First-principles data

MgSnO2, 2D form by GGA-PBE -> average nearest-neighbor distance 2.065 angstrom, out-of-plane distance between the outermost atoms 1.474 angstrom, unit-cell edge length a 3.934 angstrom, mean distance d_avg of the 4 nearest atoms from the Mg site 1.999 angstrom
AgZr2 (I4/mmm), pressurized to 1.5 GPa by SCAN -> near-Fermi-level density of states (DOS, window half-width ≈ 0.2 eV) 0.534 states/eV per atom, ⟨vF⟩ 4.679 10⁵ m/s
Ta2W2Ti (Cm), -3.6% [001] uniaxial strain by r²SCAN -> calculated energy band gap 0.00 eV
ZnSnSi2O6 (C2/c), ε_biax = +1.5% in the (100) plane by r²SCAN -> cell volume per atom 13.6 Å3/atom